Task: estimate the transition-state theory on rev-vdW-DF2//r²SCAN+rVV10 result for the reaction O-H* + RuO4 → O-RuO3(OH)* on m-HfO2(-111) with surface hydroxyls present as bridging OH (2.3 nm⁻²) and terminal OH (2.3 nm⁻²) (A = 1.31 nm², P = 10 Pa) (remark: this method missed its lab check on sticking probabilities; a lower path may exist; other bonds change too; the adsorbed and transition states count from slightly different forms of the surface; the product can fall back, so it assumes a further step that takes 1 s; the reference surface relaxed to a lower form; the surface rearranged as it relaxed).
Answer: base-10 logarithm of the per-site net rate in s⁻¹ at 150 °C, assuming no competing reactions -6.7, base-10 logarithm of the per-site net rate in s⁻¹ at 250 °C, assuming no competing reactions -8.0, base-10 logarithm of the per-site net rate in s⁻¹ at 350 °C, assuming no competing reactions -8.9 and base-10 logarithm of the per-site net rate in s⁻¹ at 450 °C, assuming no competing reactions -9.6